DFT results

HSE gives a nearest-neighbor As<sub>N</sub>–Fe<sub>Ga</sub> pair in gallium nitride (GaN) (charge +1, spin 2, about C3v symmetry, nucleus: Ga with 3 N at 1.92 to 1.93 Å and 1 As at 2.32 Å, 3.83 Å from the atom with the most spin, mean of 3 alike) (remark: may be spin-contaminated) a ⁶⁹Ga quadrupolar coupling constant C<sub>Q</sub> of 22.3 MHz, a η of 0.43, a local spin population from Voronoi analysis of 0.005 electrons, a net s-electron spin within the atom's projector augmented-wave sphere of 0.002 electrons, a spin-up minus spin-down p occupation in the atom's PAW sphere of 0.005 electrons and a d contribution to the site's PAW-sphere spin magnetisation of -0.001 electrons.
r²SCAN predicts that the metal with the most spin at an O vacancy holding one H (charge 0; with one electron trapped on metals) in amorphous In-Ga-Zn oxide (In:Ga:Zn = 1:3:6) (remark: not checked against measurements; a learned potential made the glass; the isotropic part lacks core polarization; such forms are almost never the stable ones; most sites may ionize in a larger cell) has a mean isotropic hyperfine constant a<sub>iso</sub> for ⁶⁷Zn over 8 sites where that is Zn of 335 MHz, a lowest isotropic hyperfine coupling of zinc-67 over 8 sites where that is Zn of 250 MHz, a maximum ⁶⁷Zn Fermi-contact coupling over 8 sites that are Zn of 451 MHz and a scatter (1σ) of the isotropic ⁶⁷Zn hyperfine coupling over 8 sites where that is Zn of 71 MHz.
DD-PBE0 gives an H-occupied O vacancy in amorphous In-La oxide with In:La = 5:1 (mean over sites, Fermi level at the conduction band minimum, against ½O2 and ½H2) (remark: a learned potential made the glass; not checked against measurements) a ΔE<sub>f</sub> (charge +1) of 3.27 eV.
r2SCAN on HSE06 geometries gives a nearest-neighbor Ti<sub>Si</sub>–C<sub>i</sub> pair in 4H-silicon carbide (4H polytype, charge -1, spin 1/2, on the quasi-cubic site of Si, about Cs symmetry, nucleus: C with 1 C at 1.38 Å, 2 Si at 1.80 to 1.81 Å and 1 Ti at 2.08 Å, 1.38 Å from the atom with the most spin) (remark: in a test radical the isotropic part was over 25% off the all-electron value) an A<sub>iso</sub>(¹³C) of -8.15 MHz and a ¹³C anisotropic hyperfine parameter b (A∥ = a + 2b) of 7.42 MHz.
r²SCAN gives Ga substituted at the Ta position in non-crystalline Ta<sub>39</sub>Al<sub>14</sub>N<sub>47</sub> (mean over sites) (remark: not checked against measurements; a learned potential made the glass) a ΔE<sub>sub</sub>, reference: bulk Ga, bulk Ta of 2.14 eV.
DFT-LDA gives a bilayer of GaSe-type GaInS2 (S-Ga-In-S from the bottom) on SnSe2 midway between AbC AbbA and AbC BccB stacking (sites lettered from the bottom, anions in capitals, strained to a common lattice) (remark: not checked against measurements) an energy relative to AbC AbbA stacking of 21.45 meV per unit cell, a van der Waals gap (distance between facing atomic planes) of 3.052 Å and a dipole potential step (upper vacuum relative to lower vacuum) of -276.1 mV.
r²SCAN predicts that an H atom (of a hydroxyl; nearest O at 0.973 and 2.23 Å; its O has In at 2.17 Å (which has 5 O), Zn at 2.25 Å (5 O), In at 2.37 Å (5 O)) at an O vacancy holding two H (charge +2; as one H on metal and a hydroxyl; the missing O was bonded to 1 In and 2 Zn; nearest metals Zn at 1.9 Å, Zn at 2.0 Å, In at 2.2 Å, Zn at 2.7 Å and Zn at 3.1 Å) in amorphous In-Ga-Zn oxide (In:Ga:Zn = 5:1:6) (remark: such values missed their lab check, which had only other elements; a learned potential made the glass) has a ²H C_Q of 0.277 MHz and a quadrupole asymmetry parameter η of 0.06.
RPBE ΔSCF on r2SCAN+rVV10 geometries gives a C atom (in CH3Al; bonded to 3 H and Al) of the adsorbed product of the step AlMe2* → AlMe* + Me* (earlier: AlMe3 monomer dissociates at its bond to Me) on clean (110) surface of tantalum (coverage 0.81 per nm²) (remark: its lab check passed, but had no case like this; the product may have lower forms; a charge-transfer final state, so the main line may lie higher) a C 1s binding energy (referenced to the Fermi level, calibrated to one measured line) of 283.53 eV.
r²SCAN predicts that heavily doped AlAs (F-43m) with 1.56% substitution of As by C ([C] = 3.4×10²⁰ cm⁻³) (periodic array of neutral dopants, at the undoped r2SCAN lattice) (remark: not checked against measurements) has a mean stress-free linear lattice strain of -0.322 %, a (Δa/a)/N<sub>dopant</sub> of -9.42 Å^3 and a computed ΔE<sub>g</sub> from dopant-induced strain only of -0.015 eV.
PBEsol + defect scattering theory predicts that an added Ru atom in Ru<sub>2</sub>Si in Pnma, No. 62 (having taken the site of one Si, which it pushed off) (remark: not checked against measurements; less reliable, as a host atom has left its site; may depend on the cell's size) has an average residual resistivity per at.% over crystal directions, dilute limit of 110 μΩ cm per at.%.
PBEsol on r2SCAN geometries gives La migration by the vacancy mechanism in Ta2C in P-3m1 (on Ta's site, paired with a vacancy of Ta) (remark: not checked against measurements) a solute–vacancy binding energy (positive = attractive) of 2.70 eV.
rev-vdW-DF2 gives the reaction SiCl4* → SiCl3* + Cl* on Ru/Si-terminated CsCl-type RuSi(110) precovered with 2.1 tmm per nm² (0.97 nm² cell, tmm: trimethylenemethane) (remark: this method missed its lab check on clean surfaces' barriers; DFT didn't follow the whole path; the clean surface's value is doubtful) a difference in gas-referenced transition-state energy between the covered and clean surfaces (covered − clean) of -0.01 eV.